Computed values

AgSbS (space group C2/m), under an applied pressure of 3 GPa | PET-OMAD-S (machine-learned potential) (remark: doubtful: it relaxed to a cell whose proportions differ from the given one's by over 8%) | lowest optical phonon at the zone centre (negative if imaginary) 48.08 cm⁻¹
Ti$_{4}$CuAg (space group Cmmm) | DFT-r2SCAN | lowest optical phonon at the zone centre (negative if imaginary) 102.1 cm⁻¹
BeZn$_{3}$Se$_{3}$Te (space group P3m1) | DFT-r2SCAN | lowest optical phonon at the zone centre (negative if imaginary) 39.51 cm⁻¹ | mean lattice thermal conductivity at 300 K 9.146 W/(m K) | lattice thermal conductivity across the c axis at 300 K 10.01 W/(m K) | mean lattice thermal conductivity at 300 K with a single isotope of each element 9.485 W/(m K)
rhombohedral Cd5SSeTe3 (space group R3m, #160) | DFT-PBEsol | lowest optical phonon at the zone centre (negative if imaginary) 20.89 cm⁻¹
ZnZrNi$_{2}$ (space group P4/mmm), lattice fixed to that of MgZrNi$_{2}$ | DFT-HSE06 | lowest optical phonon at the zone centre (negative if imaginary) 100.7 cm⁻¹
Cu3SbS2Te2 (space group Cmm2) | DFT-r2SCAN | lowest optical phonon at the zone centre (negative if imaginary) -36.39 cm⁻¹
SnTiSiGeO$_{7}$ (space group P1) | DFT-HSE06 | lowest optical phonon at the zone centre (negative if imaginary) 86.03 cm⁻¹
SnSi13 (space group R3m) | DFT-PBEsol | lowest optical phonon at the zone centre (negative if imaginary) 46.85 cm⁻¹ | mean lattice thermal conductivity at 300 K 38.02 W/(m K) | lattice thermal conductivity across the c axis at 300 K 48.73 W/(m K) | mean lattice thermal conductivity at 300 K with a single isotope of each element 40.34 W/(m K)
Sb$_{2}$O$_{5}$ (space group Fdd2), (001) biaxial strain, ε = +2% | DFT-PBEsol | lowest optical phonon at the zone centre (negative if imaginary) 92.29 cm⁻¹
Ba$_{2}$MgCl$_{6}$ (space group P$\bar{6}$2m) | DFT-PBEsol | lowest optical phonon at the zone centre (negative if imaginary) 66.25 cm⁻¹ | mean electronic relative permittivity 3.636 | long-wavelength refractive index (mean over directions) 1.907 [measured: Ba2MgCl6 (phase not stated): refractive index = 1.718 (at 589 nm, least principal value)]
Pd$_{2}$AuIn (space group P4/mmm) | HISS | lowest optical phonon at the zone centre (negative if imaginary) 99.44 cm⁻¹
TaNb$_{2}$Mo$_{5}$ (space group I4/mmm), (001) plane strained biaxially by -1.5%, remaining dimensions unchanged | DFT-r2SCAN | lowest optical phonon at the zone centre (negative if imaginary) 135.5 cm⁻¹
NiCu$_{2}$Al (space group F$\bar{4}$3m) | HSE12s | lowest optical phonon at the zone centre (negative if imaginary) 166.8 cm⁻¹
Sc$_{2}$GaAl$_{2}$N$_{5}$ (space group R3m), lattice fixed to that of Sc$_{2}$InAl$_{2}$N$_{5}$ | DFT-r2SCAN | lowest optical phonon at the zone centre (negative if imaginary) 84.13 cm⁻¹ | mean electronic relative permittivity 7.478 | long-wavelength refractive index (mean over directions) 2.735
MgHg$_{4}$Te$_{5}$ (space group R3m) | DFT-r2SCAN | lowest optical phonon at the zone centre (negative if imaginary) 15.99 cm⁻¹ | mean lattice thermal conductivity at 300 K 1.080 W/(m K) | lattice thermal conductivity across the c axis at 300 K 1.274 W/(m K) | mean lattice thermal conductivity at 300 K with a single isotope of each element 1.085 W/(m K)
AgCu$_{5}$ (space group P4/mmm), +1.5% [110] uniaxial strain | DFT-PBEsol | lowest optical phonon at the zone centre (negative if imaginary) 82.82 cm⁻¹